Relaxed structures from a DFT study of these cases:
- an O vacancy with added H near the interface of orthorhombic HfO2(100) on amorphous SiO2
- an O vacancy near the interface of orthorhombic HfO2(100) on amorphous SiO2

They can include metastable forms and reference structures, such as a clean host or a free molecule. Learned potentials proposed many of the starting structures, and made any amorphous part.

A periodic cell (HHf50O173Si37, charge +3), relaxed in r2SCAN:
261
Lattice="11.2608 0 0 0.0512 11.2991 0 0 0 25.829" pbc="T T T"
O 9.609 7.992 0
O 11.14 10.242 0.012
O 6.681 1.09 0.127
O 2.837 6.023 0.167
O 4.9 7.658 0.219
O 9.244 1.913 0.31
O 0.291 6.759 0.334
O 7.202 8.844 0.278
O 4.82 4.131 0.43
O 2.421 10.92 0.382
Hf 2.397 1.839 0.913
Hf 9.051 4.118 0.925
Hf 1.056 4.941 0.879
Hf 3.516 9.29 1.052
Hf 11.226 8.589 1.156
Hf 6.78 10.698 1.226
Hf 5.867 2.787 1.336
Hf 4.594 5.878 1.254
Hf 10.415 0.612 1.405
Hf 8.174 7.389 1.394
O 8.735 10.693 1.749
O 4.209 1.59 1.785
O 10.844 3.703 1.832
O 6.524 6.183 1.875
O 1.822 8.427 1.897
O 0.93 1.1 2.444
O 7.659 3.329 2.413
O 2.009 3.406 2.421
O 5.321 10.067 2.413
O 9.879 7.91 2.545
O 8.839 5.593 2.579
O 6.463 1.024 2.709
O 3.241 5.584 2.673
O 4.13 7.909 2.664
O 10.989 10.193 2.666
O 0.716 6.112 2.966
O 7.465 8.601 3.03
O 3.007 10.681 3.039
O 9.757 1.617 3.115
O 5.285 3.959 3.058
Hf 4.588 0.518 3.576
Hf 0.253 2.846 3.572
Hf 7.007 5.097 3.613
Hf 2.384 7.297 3.58
Hf 9.215 9.668 3.676
Hf 7.911 1.816 3.979
Hf 3.404 4.056 3.981
Hf 10.251 6.285 3.983
Hf 5.609 8.563 3.954
Hf 1.251 10.842 3.956
O 3.459 1.952 4.471
O 10.285 4.221 4.521
O 5.785 6.496 4.499
O 1.251 8.752 4.533
O 8.038 11.056 4.528
O 0.498 1.291 5.022
O 9.513 8.081 5.044
O 5.019 10.325 5.041
O 7.262 3.561 5.052
O 2.719 5.809 5.112
O 1.648 3.544 5.213
O 8.406 5.813 5.212
O 10.645 10.344 5.24
O 6.116 1.31 5.287
O 3.919 8.054 5.305
O 4.629 4.249 5.732
O 0.139 6.513 5.747
O 6.893 8.8 5.722
O 9.106 2.022 5.761
O 2.426 11.035 5.752
Hf 2.292 1.795 6.234
Hf 9.059 4.075 6.242
Hf 4.54 6.307 6.241
Hf 0.05 8.604 6.225
Hf 6.791 10.867 6.232
Hf 8.065 7.399 6.547
Hf 10.317 0.634 6.551
Hf 5.84 2.88 6.612
Hf 1.345 5.118 6.609
Hf 3.62 9.642 6.619
O 6.365 6.236 7.15
O 8.613 10.797 7.146
O 4.1 1.755 7.211
O 10.872 3.971 7.183
O 1.863 8.549 7.209
O 0.814 1.14 7.596
O 9.819 7.946 7.635
O 7.599 3.444 7.707
O 3.12 5.653 7.678
O 5.39 10.21 7.699
O 8.74 5.666 7.836
O 10.981 10.162 7.8
O 6.489 1.168 7.914
O 1.977 3.381 7.903
O 4.215 7.974 7.963
O 9.727 1.735 8.418
O 5.251 3.971 8.428
O 0.74 6.267 8.364
O 7.464 8.513 8.391
O 3.057 10.803 8.39
Hf 9.129 9.73 8.794
Hf 4.72 0.651 8.901
Hf 0.172 2.876 8.88
Hf 6.905 5.226 8.882
Hf 2.443 7.388 8.865
Hf 10.135 6.418 9.137
Hf 1.196 10.826 9.083
Hf 7.883 1.926 9.267
Hf 3.43 4.036 9.271
Hf 5.671 8.664 9.312
O 5.671 6.609 9.775
O 1.284 8.763 9.846
O 10.408 4.408 9.894
O 8.112 11.181 9.895
O 3.526 1.953 9.971
O 0.589 1.238 10.126
O 2.726 5.79 10.222
O 9.541 8.164 10.231
O 10.592 10.388 10.291
O 7.286 3.708 10.378
O 8.394 5.953 10.386
O 5.021 10.446 10.356
O 1.606 3.499 10.546
O 6.156 1.469 10.572
O 3.835 8.167 10.771
O 2.205 10.886 11.026
O 9.14 2.195 11.075
O 4.602 4.269 11.07
O 0.085 6.659 11.069
O 6.912 8.917 11.052
Hf 11.164 8.718 11.33
Hf 2.184 1.589 11.451
Hf 9.018 4.246 11.456
Hf 4.456 6.312 11.524
Hf 6.804 10.963 11.619
Hf 10.031 0.488 11.654
Hf 1.153 5.152 11.658
Hf 8.079 7.466 11.875
Hf 5.967 3.038 12.035
Hf 3.604 9.814 11.993
O 6.394 6.114 12.212
O 10.849 3.947 12.5
O 8.518 11.072 12.548
O 0.329 1.446 12.667
O 2.689 6.001 12.681
O 9.742 8.171 12.826
O 3.504 0.748 12.859
O 10.982 10.221 12.863
O 8.855 5.708 12.973
O 6.128 1.233 13.055
O 5.265 10.281 13.135
O 1.943 3.274 13.188
O 7.633 3.634 13.178
Si 0.328 2.856 13.428
O 4.558 3.282 13.494
O 4.599 7.172 13.491
O 2.442 9.322 13.516
O 7.226 7.991 13.649
Si 6.137 6.838 13.736
Si 4.866 0.486 13.763
O 0.775 5.786 13.901
Si 10.236 9.239 13.963
Si 8.012 4.934 14.163
Si 3.215 3.435 14.322
Si 2.371 6.124 14.302
H 11.254 5.886 14.454
O 6.641 5.636 14.716
O 0.239 8.516 14.669
O 11.071 2.796 14.897
Si 1.809 8.825 14.929
O 3.044 4.872 15.021
O 9.169 9.607 15.098
O 2.478 7.386 15.246
O 4.764 0.686 15.366
O 2.834 2.308 15.407
O 9.001 4.87 15.431
O 0.322 0.373 15.897
Si 10.994 1.832 16.206
O 1.893 9.7 16.279
Si 4.078 1.831 16.351
O 9.524 7.322 16.36
O 9.432 1.659 16.548
O 4.977 3.19 16.478
Si 9.243 8.917 16.598
Si 9.455 5.753 16.745
Si 0.658 10.496 16.997
O 7.422 3.152 17.222
O 10.868 5.083 17.17
O 10.576 9.598 17.253
O 0.537 2.627 17.352
O 7.857 9.142 17.427
Si 5.964 3.641 17.698
O 3.639 1.39 17.836
Si 8.603 2.242 17.813
O 8.541 5.567 18.021
O 6.017 5.209 18.128
Si 11.057 3.809 18.187
O 1.084 11.182 18.392
O 7.957 1.027 18.642
O 9.646 3.151 18.672
Si 7.109 8.925 18.895
O 5.513 2.771 18.975
Si 7.287 5.827 18.981
O 5.488 9.051 19.149
Si 4.227 1.855 19.309
O 7.349 7.392 19.299
O 0.695 4.237 19.419
O 1.256 6.855 19.664
O 10.066 0.029 19.75
Si 0.39 10.905 19.845
Si 8.48 0.139 19.892
O 7.828 9.985 19.88
O 0.505 9.322 20.032
O 4.71 0.539 20.079
O 3.066 8.709 20.33
O 3.268 2.664 20.351
O 7.454 5.053 20.378
Si 1.173 5.408 20.394
Si 1.534 8.204 20.529
Si 4.674 8.765 20.553
O 2.652 5.116 20.939
O 1.022 0.416 21.053
O 8.153 0.924 21.243
O 5.096 4.312 21.167
O 5.162 7.409 21.303
Si 3.578 3.897 21.401
Si 4.711 0.17 21.662
Si 6.588 4.603 21.667
O 0.173 5.502 21.666
O 5.048 9.893 21.657
O 1.089 7.921 22.07
O 7.262 3.261 22.237
O 3.294 0.463 22.332
Si 7.308 1.663 22.372
Si 1.71 0.653 22.485
O 5.823 1.033 22.45
O 6.473 5.756 22.806
Si 0.432 6.623 22.808
Si 5.438 7.005 22.851
O 3.398 3.661 23.003
O 1.399 2.127 23.09
O 4.057 6.689 23.629
O 1.25 10.887 23.617
O 10.328 6.79 23.653
O 6.146 8.206 23.717
O 8.109 1.396 23.762
O 1.57 6.2 23.865
Si 2.512 2.834 24.073
Si 2.791 6.951 24.63
O 3.306 1.73 24.935
O 2.607 8.477 25.15
Si 7.888 1.926 25.238
Si 10.106 6.442 25.23
Si 5.841 8.679 25.208
Si 1.133 11.075 25.198
O 1.858 3.569 25.436
O 10.599 4.778 25.467
O 7.39 3.426 25.605
O 5.17 10.105 25.606
O 0.572 1.241 25.739
O 8.568 5.896 25.802

A periodic cell (HHf50O173Si37, charge +3), relaxed in r2SCAN:
261
Lattice="11.2608 0 0 0.0512 11.2991 0 0 0 25.829" pbc="T T T"
O 11.142 10.239 0.008
O 6.686 1.085 0.123
O 2.838 6.018 0.158
O 4.903 7.656 0.203
O 9.247 1.914 0.32
O 0.298 6.754 0.323
O 7.206 8.839 0.272
O 4.817 4.124 0.438
O 2.425 10.917 0.369
Hf 2.402 1.835 0.906
Hf 9.057 4.114 0.928
Hf 1.058 4.939 0.884
Hf 3.516 9.281 1.035
Hf 11.231 8.583 1.146
Hf 4.595 5.881 1.244
Hf 6.784 10.693 1.22
Hf 5.87 2.781 1.339
Hf 10.419 0.606 1.404
Hf 8.178 7.379 1.385
O 8.739 10.686 1.745
O 4.213 1.577 1.778
O 10.85 3.695 1.835
O 6.527 6.171 1.869
O 1.825 8.421 1.891
O 0.935 1.09 2.441
O 7.666 3.321 2.418
O 2.015 3.396 2.423
O 5.325 10.058 2.404
O 9.884 7.901 2.536
O 8.845 5.585 2.572
O 4.138 7.895 2.639
O 6.468 1.015 2.708
O 3.251 5.572 2.67
O 10.992 10.184 2.661
O 0.723 6.1 2.956
O 7.472 8.59 3.022
O 3.01 10.669 3.033
O 9.763 1.606 3.118
O 5.292 3.936 3.069
Hf 4.59 0.508 3.568
Hf 0.26 2.834 3.571
Hf 7.01 5.086 3.612
Hf 2.397 7.29 3.571
Hf 9.22 9.658 3.668
Hf 5.614 8.552 3.938
Hf 1.254 10.83 3.948
Hf 7.916 1.807 3.981
Hf 3.41 4.043 3.98
Hf 10.258 6.275 3.974
O 3.462 1.937 4.467
O 10.294 4.21 4.521
O 5.78 6.484 4.488
O 1.25 8.738 4.523
O 8.042 11.043 4.523
O 0.502 1.278 5.022
O 9.52 8.071 5.036
O 5.026 10.312 5.03
O 7.267 3.55 5.057
O 2.719 5.797 5.108
O 1.655 3.528 5.214
O 8.413 5.802 5.193
O 10.649 10.333 5.241
O 6.123 1.298 5.289
O 3.907 8.044 5.265
O 4.627 4.233 5.74
O 0.139 6.498 5.741
O 6.895 8.784 5.71
O 2.425 11.022 5.743
O 9.113 2.007 5.768
Hf 2.292 1.779 6.233
Hf 9.069 4.062 6.235
Hf 4.535 6.303 6.231
Hf 0.057 8.592 6.22
Hf 6.801 10.852 6.223
Hf 8.079 7.385 6.53
Hf 10.335 0.622 6.555
Hf 5.833 2.863 6.616
Hf 1.341 5.102 6.606
Hf 3.622 9.626 6.591
O 6.377 6.208 7.119
O 8.624 10.784 7.142
O 4.1 1.727 7.201
O 10.878 3.94 7.185
O 1.869 8.529 7.197
O 0.826 1.129 7.606
O 9.831 7.934 7.632
O 7.601 3.424 7.709
O 3.117 5.635 7.677
O 5.392 10.188 7.678
O 8.748 5.653 7.807
O 11.004 10.155 7.806
O 6.486 1.146 7.918
O 1.973 3.369 7.915
O 4.232 7.94 7.889
O 9.735 1.706 8.438
O 5.239 3.945 8.447
O 0.742 6.248 8.352
O 7.48 8.497 8.367
O 3.061 10.767 8.379
Hf 6.91 5.207 8.844
Hf 2.454 7.379 8.843
Hf 9.15 9.716 8.782
Hf 4.705 0.621 8.899
Hf 0.177 2.86 8.908
Hf 10.148 6.383 9.129
Hf 1.216 10.805 9.113
Hf 5.678 8.651 9.249
Hf 7.896 1.899 9.253
Hf 3.397 4.012 9.275
O 5.649 6.571 9.702
O 1.289 8.766 9.846
O 3.511 1.942 9.94
O 10.321 4.359 9.852
O 8.12 11.167 9.887
O 0.593 1.2 10.14
O 2.722 5.775 10.23
O 9.54 8.145 10.226
O 5.033 10.397 10.332
O 10.596 10.365 10.296
O 7.253 3.686 10.384
O 8.372 5.939 10.365
O 6.141 1.429 10.556
O 1.591 3.494 10.596
O 3.777 8.127 10.592
O 0.096 6.64 11.014
O 6.904 8.912 11.009
O 9.085 2.18 11.12
O 4.56 4.213 11.134
O 2.341 10.878 11.092
Hf 11.169 8.693 11.334
Hf 4.436 6.331 11.428
Hf 2.199 1.59 11.473
Hf 9.005 4.247 11.466
Hf 6.806 10.945 11.603
Hf 10.032 0.471 11.656
Hf 1.191 5.211 11.779
Hf 8.124 7.487 11.825
Hf 5.962 3.013 11.919
Hf 3.672 9.618 12.009
O 6.343 6.252 12.151
O 10.813 3.94 12.471
O 8.509 11.041 12.534
O 0.327 1.451 12.66
O 2.914 5.874 12.788
O 9.767 8.159 12.826
O 3.602 1.209 12.921
O 8.76 5.75 12.949
O 10.974 10.219 12.854
O 6.189 1.326 13.087
O 4.624 7.706 13.109
O 5.195 10.433 13.092
O 7.443 3.752 13.17
O 1.9 3.285 13.255
Si 0.269 2.863 13.423
O 2.423 9.456 13.53
Si 6.057 7.116 13.581
O 7.266 8.129 13.59
O 0.717 5.875 13.69
Si 4.883 0.63 13.758
O 4.564 3.577 13.809
Si 10.244 9.234 13.97
Si 7.817 5.078 14.117
Si 2.178 6.1 14.292
H 5.105 4.134 14.405
Si 3.025 3.478 14.476
O 6.392 5.833 14.58
O 0.252 8.56 14.694
O 10.977 2.754 14.876
Si 1.824 8.852 14.919
O 2.533 7.412 15.122
O 9.172 9.621 15.096
O 2.741 4.874 15.191
O 4.801 0.756 15.373
O 8.695 4.953 15.445
O 2.795 2.278 15.501
O 0.31 0.348 15.889
Si 10.95 1.795 16.194
O 1.911 9.685 16.302
Si 4.087 1.838 16.398
O 9.482 7.34 16.353
O 4.943 3.237 16.523
O 9.396 1.602 16.562
Si 9.236 8.931 16.599
Si 9.386 5.766 16.694
O 10.78 5.013 17.03
Si 0.661 10.479 16.998
O 7.396 3.128 17.227
O 0.499 2.608 17.325
O 10.574 9.591 17.265
O 7.851 9.167 17.436
Si 5.967 3.659 17.736
Si 8.579 2.218 17.819
O 3.687 1.366 17.878
Si 11.009 3.813 18.119
O 6.042 5.229 18.134
O 8.575 5.59 18.054
O 1.083 11.181 18.388
O 7.925 1.021 18.667
O 9.623 3.139 18.658
Si 7.114 8.937 18.907
O 5.518 2.796 19.014
Si 7.312 5.842 18.998
O 5.492 9.068 19.16
O 0.651 4.3 19.33
O 7.351 7.406 19.316
Si 4.254 1.852 19.351
O 1.251 6.883 19.648
O 10.064 0.053 19.748
Si 0.388 10.922 19.842
Si 8.478 0.14 19.908
O 7.84 9.981 19.904
O 4.764 0.552 20.123
O 0.499 9.343 20.055
Si 1.147 5.425 20.348
O 3.064 8.721 20.331
O 3.271 2.651 20.372
O 7.452 5.054 20.39
Si 1.531 8.219 20.53
Si 4.673 8.768 20.558
O 2.619 5.101 20.895
O 1.026 0.438 21.045
O 5.073 4.345 21.168
O 8.151 0.921 21.262
O 5.159 7.405 21.298
Si 3.559 3.91 21.398
O 0.16 5.508 21.633
Si 4.722 0.161 21.701
Si 6.572 4.605 21.669
O 5.039 9.882 21.68
O 1.091 7.915 22.068
O 7.224 3.251 22.235
O 3.294 0.467 22.338
Si 7.306 1.657 22.391
Si 1.71 0.661 22.482
O 5.836 1 22.513
O 6.47 5.755 22.813
Si 0.43 6.61 22.79
Si 5.436 7.005 22.846
O 3.379 3.686 23.002
O 1.397 2.132 23.092
O 4.053 6.691 23.62
O 10.329 6.772 23.644
O 1.244 10.891 23.608
O 6.15 8.205 23.707
O 8.134 1.415 23.769
O 1.569 6.183 23.848
Si 2.509 2.843 24.072
Si 2.783 6.942 24.617
O 3.31 1.739 24.928
O 2.599 8.469 25.141
Si 7.895 1.928 25.245
Si 10.111 6.433 25.221
Si 5.847 8.677 25.198
Si 1.132 11.073 25.19
O 1.857 3.567 25.441
O 10.603 4.771 25.471
O 7.391 3.425 25.614
O 5.175 10.103 25.597
O 0.575 1.239 25.738
O 8.572 5.888 25.794
O 9.613 7.984 25.819

A periodic cell (HHf50O173Si37, charge +3), relaxed in r2SCAN:
261
Lattice="11.2608 0 0 0.0512 11.2991 0 0 0 25.829" pbc="T T T"
O 11.146 10.246 0.021
O 6.691 1.092 0.136
O 2.845 6.023 0.162
O 4.913 7.66 0.204
O 9.253 1.919 0.326
O 0.305 6.762 0.329
O 7.215 8.848 0.274
O 4.826 4.129 0.435
O 2.431 10.919 0.377
Hf 2.406 1.841 0.912
Hf 9.064 4.12 0.93
Hf 1.067 4.947 0.889
Hf 3.521 9.275 1.022
Hf 4.605 5.885 1.244
Hf 11.233 8.588 1.157
Hf 6.789 10.698 1.228
Hf 5.877 2.789 1.343
Hf 10.424 0.613 1.413
Hf 8.184 7.389 1.387
O 4.216 1.592 1.791
O 10.855 3.702 1.842
O 8.742 10.697 1.756
O 6.538 6.178 1.868
O 1.832 8.433 1.893
O 7.672 3.329 2.423
O 2.02 3.402 2.432
O 5.327 10.074 2.413
O 0.938 1.098 2.452
O 9.884 7.912 2.545
O 8.853 5.592 2.577
O 4.148 7.906 2.636
O 6.473 1.025 2.72
O 3.253 5.584 2.663
O 10.996 10.193 2.674
O 0.726 6.115 2.96
O 7.474 8.607 3.024
O 9.766 1.615 3.129
O 5.298 3.957 3.062
O 3.014 10.687 3.059
Hf 4.594 0.52 3.578
Hf 0.26 2.842 3.577
Hf 7.024 5.093 3.61
Hf 2.406 7.304 3.573
Hf 9.223 9.67 3.679
Hf 5.616 8.575 3.939
Hf 7.918 1.817 3.99
Hf 3.416 4.055 3.974
Hf 10.263 6.286 3.979
Hf 1.255 10.843 3.962
O 3.477 1.951 4.488
O 10.304 4.224 4.533
O 5.793 6.502 4.479
O 1.251 8.75 4.527
O 8.048 11.055 4.54
O 0.507 1.293 5.038
O 9.525 8.084 5.047
O 5.033 10.329 5.048
O 7.275 3.562 5.059
O 2.727 5.802 5.095
O 1.663 3.532 5.215
O 8.418 5.817 5.204
O 6.131 1.309 5.309
O 3.909 8.06 5.255
O 10.652 10.348 5.257
O 4.646 4.246 5.725
O 0.147 6.511 5.739
O 6.898 8.797 5.72
O 9.117 2.023 5.776
O 2.428 11.037 5.765
Hf 2.31 1.794 6.244
Hf 9.063 4.081 6.249
Hf 4.572 6.313 6.198
Hf 0.061 8.602 6.223
Hf 6.811 10.868 6.243
Hf 8.082 7.401 6.547
Hf 10.333 0.647 6.567
Hf 5.839 2.881 6.631
Hf 1.332 5.094 6.584
Hf 3.633 9.642 6.601
O 6.389 6.214 7.121
O 4.103 1.753 7.243
O 10.877 3.961 7.192
O 1.883 8.526 7.194
O 8.638 10.804 7.163
O 0.834 1.149 7.617
O 3.13 5.628 7.633
O 9.839 7.948 7.647
O 7.602 3.448 7.712
O 5.394 10.215 7.704
O 8.748 5.67 7.832
O 11.021 10.159 7.819
O 6.505 1.157 7.939
O 1.974 3.387 7.93
O 4.27 7.944 7.859
O 0.742 6.263 8.334
O 5.239 3.964 8.437
O 7.487 8.538 8.371
O 3.071 10.779 8.401
O 9.752 1.742 8.45
Hf 2.521 7.272 8.731
Hf 9.164 9.731 8.799
Hf 4.732 0.645 8.94
Hf 0.183 2.904 8.929
Hf 6.897 5.227 8.878
Hf 10.149 6.393 9.149
Hf 1.213 10.895 9.085
Hf 7.897 1.946 9.285
Hf 3.42 3.989 9.331
Hf 5.685 8.701 9.273
O 5.64 6.645 9.702
O 1.38 8.754 9.846
O 10.359 4.405 9.891
O 8.214 11.207 9.944
O 3.535 1.935 10.037
O 0.613 1.242 10.146
O 2.728 5.787 10.201
O 9.567 8.163 10.246
H 2.242 8.874 10.33
O 10.664 10.349 10.305
O 7.277 3.719 10.375
O 8.377 5.967 10.377
O 5.05 10.444 10.383
O 6.17 1.461 10.563
O 1.617 3.492 10.616
O 3.716 8.23 10.633
O 0.14 6.686 11.049
O 6.934 8.944 10.983
O 9.094 2.203 11.129
O 4.629 4.32 11.057
O 2.246 10.807 11.071
Hf 4.42 6.391 11.429
Hf 11.144 8.706 11.411
Hf 2.178 1.523 11.526
Hf 8.984 4.264 11.498
Hf 9.992 0.469 11.637
Hf 6.821 10.978 11.626
Hf 1.173 5.188 11.79
Hf 8.102 7.503 11.836
Hf 5.913 3.051 12.027
O 6.326 6.291 12.16
Hf 3.718 9.74 12.193
O 10.801 3.917 12.479
O 8.521 11.048 12.58
O 0.282 1.422 12.651
O 2.888 5.909 12.739
O 9.754 8.169 12.842
O 3.546 0.655 12.905
O 10.962 10.214 12.89
O 8.747 5.767 12.968
O 6.165 1.272 13.052
O 4.616 7.736 13.136
O 1.896 3.173 13.231
O 7.454 3.768 13.183
O 5.389 10.32 13.216
Si 0.261 2.835 13.431
O 4.476 3.211 13.477
Si 6.057 7.148 13.602
O 7.264 8.168 13.574
O 2.397 9.38 13.588
O 0.755 5.724 13.749
Si 4.936 0.527 13.807
Si 10.228 9.235 14.008
Si 7.801 5.097 14.148
Si 2.232 6.014 14.292
Si 3.157 3.382 14.356
O 6.427 5.905 14.609
O 0.22 8.504 14.705
O 10.961 2.709 14.88
Si 1.792 8.763 14.971
O 2.945 4.8 15.069
O 9.158 9.617 15.13
O 2.5 7.324 15.163
O 4.847 0.715 15.407
O 2.842 2.236 15.444
O 8.7 4.941 15.459
O 0.329 0.312 15.907
Si 10.963 1.762 16.204
O 1.881 9.604 16.346
Si 4.104 1.829 16.387
O 9.473 7.328 16.372
O 4.968 3.21 16.507
O 9.414 1.556 16.59
Si 9.223 8.915 16.628
Si 9.391 5.749 16.708
O 10.788 4.998 17.035
Si 0.656 10.447 17.026
O 7.418 3.113 17.233
O 0.513 2.591 17.323
O 10.559 9.575 17.295
O 7.836 9.157 17.453
Si 5.979 3.643 17.715
Si 8.59 2.196 17.83
O 3.682 1.367 17.87
Si 11.021 3.794 18.12
O 6.058 5.213 18.124
O 8.595 5.577 18.078
O 1.083 11.158 18.409
O 7.921 1.01 18.684
O 9.64 3.116 18.665
Si 7.104 8.924 18.923
O 5.521 2.795 19.005
Si 7.315 5.825 18.999
O 5.484 9.063 19.17
Si 4.255 1.854 19.338
O 0.66 4.286 19.333
O 7.339 7.39 19.323
O 1.242 6.876 19.654
O 10.058 0.039 19.763
Si 8.471 0.125 19.922
O 7.834 9.965 19.921
Si 0.381 10.911 19.861
O 4.76 0.554 20.122
O 0.487 9.332 20.083
Si 1.147 5.414 20.349
O 3.058 8.714 20.334
O 3.273 2.651 20.367
O 7.455 5.043 20.396
Si 1.527 8.208 20.538
Si 4.664 8.766 20.565
O 2.622 5.1 20.9
O 1.016 0.435 21.059
O 5.075 4.341 21.175
O 8.148 0.904 21.278
O 5.155 7.405 21.305
Si 3.56 3.905 21.395
O 0.163 5.494 21.64
Si 4.716 0.165 21.698
Si 6.575 4.598 21.673
O 5.025 9.884 21.685
O 1.105 7.899 22.08
O 7.225 3.245 22.245
O 3.291 0.475 22.342
Si 7.302 1.65 22.398
Si 1.707 0.662 22.49
O 5.83 0.999 22.517
O 6.474 5.751 22.815
Si 0.436 6.597 22.795
Si 5.442 7.002 22.848
O 3.378 3.681 23.001
O 1.393 2.131 23.106
O 4.06 6.686 23.626
O 10.336 6.771 23.649
O 1.247 10.891 23.62
O 6.157 8.204 23.709
O 8.131 1.41 23.778
O 1.572 6.17 23.859
Si 2.511 2.844 24.076
Si 2.788 6.937 24.616
O 3.313 1.742 24.937
O 2.607 8.467 25.138
Si 10.119 6.44 25.227
Si 5.857 8.682 25.197
Si 1.137 11.078 25.2
Si 7.899 1.931 25.251
O 1.864 3.57 25.45
O 10.611 4.777 25.478
O 7.398 3.429 25.619
O 5.183 10.106 25.6
O 0.58 1.243 25.748
O 8.58 5.895 25.8
O 9.62 7.99 25.825
